formula  system  functional  remark  result
amorphous indium-zinc oxide (1:3 In:Zn)  In atom (bonded to 6 O; 3.52 Å from the defect) at an O vacancy (charge 0; the missing O was bonded to 2 In and 1 Zn; nearest metals Zn at 1.2 Å, In at 1.9 Å, In at 2.1 Å, Zn at 3.2 Å and Zn at 3.4 Å)  LAK on r²SCAN geometries  such values missed their lab check, which had only other elements; a learned potential made the glass; the sign means little, as η is near 1  C_Q(¹¹⁵In) 76 MHz
amorphous In-Zn oxide (In:Zn = 2:1)  In atom (bonded to 5 O and 1 H; to 5 O without the defect; 2.22 Å from the defect) at interstitial H (charge -1; as H on metal; nearest metals In at 1.9 Å, In at 2.0 Å, In at 2.2 Å, In at 3.0 Å and Zn at 3.3 Å)  LAK on r²SCAN geometries  such values missed their lab check, which had only other elements; a learned potential made the glass; usually not the lowest form at this charge; includes a lasting rearrangement of the glass  C_Q(¹¹⁵In) 159 MHz
amorphous In2O3  In atom (bonded to 5 O and 1 H; to 6 O without the defect; 2.44 Å from the defect) at interstitial H (charge -1; as H on metal; nearest metals In at 2.0 Å, In at 2.1 Å, In at 2.4 Å, In at 2.8 Å and In at 3.3 Å)  LAK on r²SCAN geometries  such values missed their lab check, which had only other elements; a learned potential made the glass; usually not the lowest form at this charge  C_Q(¹¹⁵In) 322 MHz
amorphous indium-gallium oxide (1:2 In:Ga)  In atom (bonded to 5 O; to 6 O without the defect; 2.72 Å from the defect) at an O vacancy holding one H (charge +1; as H on metal; the missing O was bonded to 1 In and 3 Ga; nearest metals Ga at 1.9 Å, Ga at 1.9 Å, Ga at 2.4 Å, In at 2.7 Å and Ga at 3.2 Å)  HSE06 on r²SCAN geometries  such values missed their lab check, which had only other elements; a learned potential made the glass  C_Q(¹¹⁵In) 238 MHz
amorphous In-Ga oxide (In:Ga = 2:1)  In atom (bonded to 6 O at 2.07 to 2.43 Å), defect-free, quenched sample 4  r2SCAN  such values missed their lab check, which had only other elements; a learned potential made the glass  C_Q(¹¹⁵In) 220 MHz; EFG asymmetry parameter η 0.69
amorphous indium gallium zinc oxide with an atomic ratio of In:Ga:Zn = 10:1:1  In atom (bonded to 5 O; 2.58 Å from the defect) at interstitial H (charge +1; as a hydroxyl; nearest metals In at 2.6 Å, In at 2.6 Å, Zn at 2.7 Å, In at 2.8 Å and In at 3.3 Å)  LAK on r²SCAN geometries  such values missed their lab check, which had only other elements; a learned potential made the glass  C_Q(¹¹⁵In) 244 MHz
amorphous indium gallium zinc oxide with an atomic ratio of In:Ga:Zn = 3:1:1  In atom (bonded to 4 O; to 5 O without the defect; 2.24 Å from the defect) at an O vacancy (charge 0; the missing O was bonded to 2 In and 1 Ga; nearest metals In at 1.6 Å, Ga at 1.7 Å, In at 2.2 Å, In at 3.1 Å and Zn at 3.5 Å)  HSE06 on r²SCAN geometries  such values missed their lab check, which had only other elements; a learned potential made the glass  C_Q(¹¹⁵In) 297 MHz
amorphous indium gallium zinc oxide with an atomic ratio of In:Ga:Zn = 3:2:1  In atom (bonded to 5 O at 2.04 to 2.24 Å), quenched sample no. 6, free of defects  r2SCAN  such values missed their lab check, which had only other elements; a learned potential made the glass  C_Q(¹¹⁵In) -280 MHz; EFG asymmetry parameter η 0.50
amorphous indium gallium zinc oxide with an atomic ratio of In:Ga:Zn = 1:4:1  In atom (bonded to 4 O and 1 H; to 6 O without the defect; 1.95 Å from the defect) at an O vacancy holding one H (charge +1; as H on metal; the missing O was bonded to 1 In, 1 Ga and 1 Zn; nearest metals Ga at 1.9 Å, In at 2.2 Å, Zn at 2.2 Å, Ga at 3.4 Å and Ga at 3.6 Å)  LAK on r²SCAN geometries  such values missed their lab check, which had only other elements; a learned potential made the glass  C_Q(¹¹⁵In) -200 MHz
amorphous indium-gallium oxide (1:1 In:Ga)  In atom (bonded to 6 O; to 5 O without the defect; 3.73 Å from the defect) at interstitial H (charge -1; as a hydroxyl; nearest metals Ga at 2.6 Å, In at 2.6 Å, In at 2.6 Å, Ga at 3.1 Å and In at 3.2 Å)  r2SCAN  such values missed their lab check, which had only other elements; a learned potential made the glass; it may ionize in a larger cell; metals trap two of the electrons, and in HSE06 such forms are almost never as stable as charge +1; includes a lasting rearrangement of the glass  C_Q(¹¹⁵In) 386 MHz; EFG asymmetry parameter η 0.72
amorphous indium-gallium oxide (3:1 In:Ga)  In atom (bonded to 6 O and 1 H; to 6 O without the defect; 2.07 Å from the defect) at an O vacancy holding two H (charge +2; as one H on metal and a hydroxyl; the missing O was bonded to 3 In and 1 Ga; nearest metals In at 2.1 Å, Ga at 2.2 Å, In at 2.2 Å, In at 2.5 Å and In at 3.4 Å)  r2SCAN  such values missed their lab check, which had only other elements; a learned potential made the glass  C_Q(¹¹⁵In) -59 MHz; EFG asymmetry parameter η 0.68
amorphous In-Ga-Zn oxide (In:Ga:Zn = 5:1:6)  In atom (bonded to 6 O; 2.55 Å from the defect) at interstitial H (charge +1; as a hydroxyl; nearest metals In at 2.6 Å, In at 2.7 Å, In at 2.7 Å, Zn at 2.9 Å and Ga at 2.9 Å)  LAK on r²SCAN geometries  such values missed their lab check, which had only other elements; a learned potential made the glass; includes a lasting rearrangement of the glass  C_Q(¹¹⁵In) 127 MHz
amorphous indium gallium zinc oxide with an atomic ratio of In:Ga:Zn = 1:2:1  In atom (bonded to 6 O; 2.94 Å from the defect) at interstitial H (charge -1; as a hydroxyl; nearest metals In at 2.7 Å, In at 2.9 Å, Ga at 3.1 Å, Ga at 3.2 Å and In at 3.2 Å)  HSE06 on r²SCAN geometries  such values missed their lab check, which had only other elements; a learned potential made the glass; metals trap two of the electrons, and in HSE06 such forms are almost never as stable as charge +1; includes a lasting rearrangement of the glass  C_Q(¹¹⁵In) -172 MHz
amorphous indium-zinc oxide (1:1 In:Zn)  In atom (bonded to 4 O; 4.00 Å from the defect) at interstitial H (charge -1; as a hydroxyl; nearest metals In at 2.5 Å, In at 2.5 Å, In at 2.7 Å, Zn at 2.8 Å and In at 2.9 Å)  LAK on r²SCAN geometries  such values missed their lab check, which had only other elements; a learned potential made the glass; it may ionize in a larger cell; metals trap two of the electrons, and in HSE06 such forms are almost never as stable as charge +1  C_Q(¹¹⁵In) -280 MHz
amorphous indium-zinc oxide (1:2 In:Zn)  In atom (bonded to 6 O; 3.20 Å from the defect) at interstitial H (charge -1; as H on metal; nearest metals In at 1.9 Å, Zn at 2.0 Å, In at 2.2 Å, In at 3.2 Å and In at 3.2 Å)  r2SCAN  such values missed their lab check, which had only other elements; a learned potential made the glass; usually not the lowest form at this charge; the sign means little, as η is near 1  C_Q(¹¹⁵In) 201 MHz; EFG asymmetry parameter η 0.91
amorphous InGaZnO4 with a low mass density of 4.75 g cm⁻³  In atom (bonded to 5 O and 1 H; to 6 O without the defect; 1.93 Å from the defect) at an O vacancy holding two H (charge 0; as two H on metals; the missing O was bonded to 1 In and 3 Zn; nearest metals Zn at 1.8 Å, In at 1.9 Å, Zn at 2.0 Å, Zn at 3.2 Å and Zn at 3.2 Å)  LAK on r²SCAN geometries  such values missed their lab check, which had only other elements; a learned potential made the glass; includes a lasting rearrangement of the glass  C_Q(¹¹⁵In) -113 MHz